{"formula": "Mg2Zn3CdS2Se4", "sg": "P1", "xc": "PBEsol", "E_form [eV/atom]": -0.9}
{"formula": "tetragonal TaNi6Cd", "sg": "P4/mmm", "xc": "MS0", "remark": "doubtful: it includes the strain energy of another functional's geometry", "E_form [eV/atom]": -0.1}
{"formula": "Pt2AgGa", "sg": "P4/mmm", "xc": "AM05", "remark": "doubtful: it includes the strain energy of another functional's geometry", "E_form [eV/atom]": -0.4}
{"formula": "cubic Ra2MgSeO6", "sg": "Fm-3m", "xc": "PBEsol", "E_form [eV/atom]": -2.0}